{"formula": "(100)-oriented orthorhombic PdAu surface", "sg": "Pmma, no. 51", "case": "thickness t = 7.0 Å", "xc": "DFT-r2SCAN", "average distance from each atom to its closest neighbor [angstrom]": 2.803, "film thickness (nucleus to nucleus) [angstrom]": 4.747, "shortest interatomic distance [angstrom]": 2.802}
{"formula": "Pd2Cu7", "sg": "P-31m", "case": "(11-20) surface, 6.8 Å film", "xc": "DFT-r2SCAN", "average distance from each atom to its closest neighbor [angstrom]": 2.475, "film thickness (nucleus to nucleus) [angstrom]": 5.638, "shortest interatomic distance [angstrom]": 2.437}
{"formula": "rhombohedral GeSb2Te4", "sg": "R3m, no. 160", "case": "atomically thin sheet, 1-layer-thick film", "xc": "r2SCAN+rVV10", "average distance from each atom to its closest neighbor [angstrom]": 2.963, "thickness between the outermost atoms [angstrom]": 11.09, "lattice parameter a [angstrom]": 4.219}
{"formula": "Mg4Pt2PdAu", "sg": "R-3m", "case": "(10-10) surface, 5.2 Å film", "xc": "DFT-r2SCAN", "average distance from each atom to its closest neighbor [angstrom]": 2.644, "film thickness (nucleus to nucleus) [angstrom]": 3.932, "shortest interatomic distance [angstrom]": 2.588}
{"formula": "(11-20)-oriented rhombohedral MgTi2C surface", "sg": "R3m, no. 160", "case": "thickness t = 7.7 Å", "xc": "DFT-r2SCAN", "average distance from each atom to its closest neighbor [angstrom]": 2.282, "film thickness (nucleus to nucleus) [angstrom]": 6.070, "shortest interatomic distance [angstrom]": 1.965}
{"formula": "(11-20)-oriented rhombohedral CrIr2Pd surface", "sg": "R-3m, no. 166", "case": "thickness t = 6.7 Å", "xc": "DFT-r2SCAN", "average distance from each atom to its closest neighbor [angstrom]": 2.499, "film thickness (nucleus to nucleus) [angstrom]": 5.503, "shortest interatomic distance [angstrom]": 2.375}
{"formula": "(110)-oriented tetragonal Fe3Co3Pt2Ni2 surface", "sg": "P4mm, no. 99", "case": "thickness t = 7.9 Å", "xc": "DFT-PBEsol", "average distance from each atom to its closest neighbor [angstrom]": 2.407, "film thickness (nucleus to nucleus) [angstrom]": 6.217, "shortest interatomic distance [angstrom]": 2.312}
{"formula": "(10-10)-oriented trigonal Ni3Au2CuSn6 surface", "sg": "P-31m, no. 162", "case": "thickness t = 6.1 Å", "xc": "DFT-r2SCAN", "average distance from each atom to its closest neighbor [angstrom]": 2.568, "film thickness (nucleus to nucleus) [angstrom]": 3.889, "shortest interatomic distance [angstrom]": 2.506}
{"formula": "AuGa", "case": "slab model of the (10-10) surface, around 10 angstroms thick, outermost gallium swapped out for indium", "xc": "DFT-PBEsol", "average distance from each atom to its closest neighbor [angstrom]": 2.659, "thickness between the outermost atoms [angstrom]": 9.568, "minimum distance d_min from a substitution site to any atom in the rest of the slab [angstrom]": 2.823}
{"formula": "FrSnTe3", "sg": "P-1", "case": "(001) surface, 7.1 Å film", "xc": "DFT-HSE06", "average distance from each atom to its closest neighbor [angstrom]": 2.986, "film thickness (nucleus to nucleus) [angstrom]": 4.813, "shortest interatomic distance [angstrom]": 2.675}
{"formula": "Ca2NF", "sg": "Fd-3m", "case": "(001) surface, 7.4 Å film", "xc": "DFT-HSE06", "average distance from each atom to its closest neighbor [angstrom]": 2.382, "film thickness (nucleus to nucleus) [angstrom]": 5.046, "shortest interatomic distance [angstrom]": 2.315}
{"formula": "Rb2NaMnF6", "sg": "I4/mmm", "case": "(100) surface, 11.7 Å film", "xc": "DFT-HSE06", "average distance from each atom to its closest neighbor [angstrom]": 2.152, "film thickness (nucleus to nucleus) [angstrom]": 11.34, "shortest interatomic distance [angstrom]": 1.814}
{"formula": "Nb3Ru4Al", "sg": "P4/mmm", "case": "(110) surface, 10.8 Å film", "xc": "DFT-r2SCAN", "average distance from each atom to its closest neighbor [angstrom]": 2.606, "film thickness (nucleus to nucleus) [angstrom]": 9.137, "shortest interatomic distance [angstrom]": 2.463}
{"formula": "(10-10)-oriented hexagonal Y3Pd2Sn3 surface", "sg": "P-62m, no. 189", "case": "thickness t = 13.1 Å", "xc": "DFT-r2SCAN", "average distance from each atom to its closest neighbor [angstrom]": 2.867, "film thickness (nucleus to nucleus) [angstrom]": 11.32, "shortest interatomic distance [angstrom]": 2.764}
{"formula": "(100)-oriented orthorhombic LaO3 surface", "sg": "Cmcm, no. 63", "case": "thickness t = 10.1 Å", "xc": "DFT-r2SCAN", "average distance from each atom to its closest neighbor [angstrom]": 1.789, "film thickness (nucleus to nucleus) [angstrom]": 8.987, "shortest interatomic distance [angstrom]": 1.288}
{"formula": "(100)-oriented monoclinic Zn6S5Se surface", "sg": "C2, no. 5", "case": "thickness t = 11.5 Å", "xc": "DFT-HSE06", "average distance from each atom to its closest neighbor [angstrom]": 2.314, "film thickness (nucleus to nucleus) [angstrom]": 9.922, "shortest interatomic distance [angstrom]": 2.266}